With GFN1-xTB (tight binding), we obtain for orthorhombic ordered Sn0.4Ge0.3Si0.3 (Imm2, orthorhombic) (-1.5% [001] uniaxial strain) a V/N of 26.7 Å³ per atom.